Computed values

Within r2SCAN, Ba2MnS3F2 (Pnma) is found to have a quadrupole coupling size (Mn) of 45.1 MHz, a highest NQR line (Mn) of 13.2 MHz, a field gradient Vzz (F) of 0.168 ×10²¹ V/m² and a field gradient's asymmetry (F) of 0.44.
Within r2SCAN, Sr2Zn4GaAl3 (P-4m2) is found to have a quadrupole coupling size (Ga) of 14.9 MHz and a highest NQR line (Ga) of 7.45 MHz.
Within r2SCAN, CuCd2GaS4 (Cm) is found to have a quadrupole coupling size (Ga) of 19.6 MHz and a highest NQR line (Ga) of 10.1 MHz.
ScZr4 (I4/m) was studied in r2SCAN, where its quadrupole coupling size (Zr) equals 3.38 MHz and its highest NQR line (Zr) equals 1.01 MHz.
Sc3CoIn3Sn2 (P-62m) was studied in r2SCAN, where its quadrupole coupling size (Co) equals 41.5 MHz, its highest NQR line (Co) equals 8.90 MHz, its field gradient Vzz (In) equals -13.1 ×10²¹ V/m², its field gradient's asymmetry (In) equals 0.13, its quadrupole coupling size (In) equals 245 MHz and its highest NQR line (In) equals 40.8 MHz.
Sr2BeGe2O7 (P-421m) was studied in r2SCAN, where its quadrupole coupling size (Be) equals 0.196 MHz, its highest NQR line (Be) equals 0.098 MHz, its field gradient Vzz (Ge) equals 9.16 ×10²¹ V/m², its field gradient's asymmetry (Ge) equals 0.49, its quadrupole coupling size (Ge) equals 43.4 MHz and its highest NQR line (Ge) equals 7.09 MHz.
Mg14ZrZn (P-6m2) was studied in r2SCAN, where its quadrupole coupling size (Zn) equals 1.36 MHz and its highest NQR line (Zn) equals 0.408 MHz.
Within r2SCAN, BaNdGaO4 (P212121) is found to have a quadrupole coupling size (Ga) of 29.0 MHz and a highest NQR line (Ga) of 15.7 MHz.
SrMgPt (P-62m) was studied in r2SCAN, where its quadrupole coupling size (Mg) equals 3.48 MHz and its highest NQR line (Mg) equals 0.962 MHz.
Within r2SCAN, Cu2ZrSe2S (C2/m) is found to have a quadrupole coupling size (S) of 8.15 MHz and a highest NQR line (S) of 4.35 MHz.
Within r2SCAN, Ni3TiS4 (P-43m) is found to have a quadrupole coupling size (Ti) of 2.70 MHz, a highest NQR line (Ti) of 0.564 MHz, a field gradient Vzz (S) of -8.96 ×10²¹ V/m², a field gradient's asymmetry (S) of 0.14, a quadrupole coupling size (S) of 15.0 MHz and a highest NQR line (S) of 7.54 MHz.
RbAlThSe4 (P21/m) was studied in r2SCAN+rVV10, where its quadrupole coupling size (Al) equals 3.98 MHz, its highest NQR line (Al) equals 1.12 MHz, its field gradient Vzz (Th) equals 30.3 ×10²¹ V/m², its field gradient's asymmetry (Th) equals 0.85, its quadrupole coupling size (Th) equals 2279 MHz and its highest NQR line (Th) equals 617 MHz.